Calculated properties

- a-ZrSiO4, reaction Si-O + NH3 → Si-NH2 + H-O of one molecule with one Si-O bond, lowest among the bonds of this kind examined: r2SCAN on r2SCAN+rVV10 geometries (remark: barely checked against measurements; a learned potential made the glass; probably about 0.2 eV too low, to judge by coupled cluster on molecules; the search is unsure in glasses with a metal; a higher saddle may lie on the way) transition-state energy (relative to the free gas and the empty glass) 0.35 eV
- (100) surface of β-ZrF4 with one ZrF4 unit added, ligand transfer F* + AlCl(CH3)2 → CH3* + AlFCl(CH3), which hands CH3 to the added Zr atom (originally bonded to 6 F), A = 1.54 nm² per surface cell: HSE06-D3(BJ)//r2SCAN+rVV10 (remark: r2SCAN+rVV10 missed its lab check on barriers; a higher saddle may lie on the way; a lower path may exist; a surface atom is also pulled from its site) activation barrier (from the adsorbed state) 1.10 eV, transition-state energy (relative to the separated reactants) -0.48 eV, reverse barrier (from the adsorbed products) 0.93 eV
- InAlP2:C (space group P-4m2) with C substituting 3.12% of P, [C_P] = 6.8×10²⁰ cm⁻³, atomically ordered alloy, neutral dopants on a regular lattice, r2SCAN cell of the dopant-free crystal, SOC off: r2SCAN (remark: the same calculation in HSE06 missed its lab check) theoretical change in the band gap on doping (between the host-like band edges) -0.005 eV
- a-InGaZnO (In:Ga:Zn = 3:2:1), O atom (bonded to 2 In and 1 Zn; 3.98 Å from the defect) at interstitial H (charge +1; as a hydroxyl; nearest metals Zn at 2.4 Å, Ga at 2.5 Å, Zn at 2.5 Å, In at 2.9 Å and In at 3.1 Å): r2SCAN (remark: not checked against measurements; a learned potential made the glass; without the cell's charged background, about 0.2 eV higher per unit of positive charge; with the core hole its sign may differ) initial-state O 1s binding-energy shift (relative to its element's mean in the defect-free film) -0.17 eV, initial-state O 1s binding-energy shift (relative to the same atom without the defect) 0.08 eV
- subsurface H_i below TiN(100), 1.4 H/nm², most stable site at a depth of 2.15–4.3 Å: RPBE on rescaled rev-vdW-DF2 geometries (remark: the same calculation in rev-vdW-DF2 missed its lab check on pure metals; reference state: run without spin, though it may be magnetic) energy relative to H on the surface 2.03 eV
- As DB with one Al, one Ga and one In back bond near the Al2O3/As-terminated In0.5Ga0.5As(001) interface, 1.0 Å into the In0.5Ga0.5As from interface 2, the lower As-terminated (001) face of In0.5Ga0.5As against Al2O3, total charge 0, reaction: As-H + NH3 → As-NH2 + H2: HISS + transition-state theory with a kT/h prefactor (remark: one path at one site in one model; an end point may not be fully relaxed; more than one step, with one saddle converged; not checked against measurements) log10 of the zero-point-corrected forward rate per second (at 125 °C) -16.3, log10 of the zero-point-corrected forward rate per second (at 400 °C) -4.1
- Al7BN8 (space group Cm, No. 8), Si_N center, ordered alloy, 2a site coordinated by 1 B and 3 Al at an average distance of 1.83 Å: HSE06 (remark: an unsure finite-size correction; a charge may not be stable; the host's gap may be too narrow; not checked against measurements) transition level above valence band (+5/+4) 1.99 eV, transition level below conduction band (+5/+4) 3.06 eV
- HfB2 (space group P6/mmm), dissolved Y, rich limits set by the pure elements or spontaneous vacancies, ignoring other compounds: optB86b-vdW on r2SCAN geometries (remark: the same calculation in r2SCAN missed its lab check; may not be converged with the cell's size; this route is in doubt) equilibrium activation energy of diffusion by Hf vacancies, from its most stable site (Hf-rich) 11.34 eV, equilibrium activation energy of diffusion by Hf vacancies, from its most stable site (B-rich) 8.21 eV
- a 3-atom Sb cluster on monolayer MoSe2, lowest form found, unreacted with the surface: PBEsol (remark: the same calculation in r2SCAN+rVV10 missed its lab check; a much lower form may have been missed) binding energy per atom against isolated adatoms (positive if bound) 1.87 eV, energy to detach one atom as an isolated adatom 2.57 eV, binding energy per atom against free atoms (positive if bound) 2.20 eV
- Tl-doped Si3Ge (P-4m2, 1.5×10²¹ cm⁻³, 12.5% of Ge sites substituted), atomically ordered alloy, neutral dopants on a regular lattice, r2SCAN cell of the dopant-free crystal, SOC off: TASK on r2SCAN geometries (remark: not checked against measurements) dopant scattering potential for holes (rms matrix element times cell volume, between states 0.81 Å⁻¹ apart and 0.34 eV from the band edge) 180 eV Å³
- adjacent in-plane (Cl_S)2 pair in free-standing monolayer 2H-MoS2: r2SCAN+rVV10 (remark: such values missed their lab check) transition level above valence band (+2/+1) 0.08 eV, transition level below conduction band (+2/+1) 1.69 eV, transition level relative to the vacuum level (+2/+1) -6.08 eV, transition level above valence band (+1/0) 1.00 eV, transition level below conduction band (+1/0) 0.77 eV, transition level relative to the vacuum level (+1/0) -5.16 eV
- MoF6 on fluorinated anatase TiO2(101), 5.2 terminal + 5.2 bridging F per nm², associative (non-dissociative) adsorption at 0.86 nm⁻²: HSE06-D3//r2SCAN+rVV10 (remark: not checked against measurements) adsorption energy (negative if bound) -0.38 eV